Computed values

MgV3O4F4 (Pm), neutral V vacancy (next to 6 O), 24-atom cell; HSE06 (remark: doubtful); theoretical maximum bandgap in the neighbourhood of the Fermi energy 1.348 eV
monoclinic Hg₂Al₃GaSe₄ (Cm); LDA; mean atomic volume 25 Å3/atom
ScPt₂In, thin (110)-oriented layer, ≈7 Å thick, In → Cd substitution at the outermost In sites; r2SCAN (remark: doubtful); E_vac − EF 4.5 eV
orthorhombic Ni₆TiSi₃Ge (Amm2); HSE06; density of states within about 0.4 eV of the Fermi energy 0.364 states/eV per atom; mixing enthalpy with respect to P-6m2 Ni₆TiGe₄ and P-6m2 Ni₆TiSi₄ -4.069 meV/atom